Task: estimate the MACE-MPA-0 (machine-learned potential) result for monoclinic CrKAs2S7 (C2, No. 5).
Answer: energy of formation -0.36 eV/atom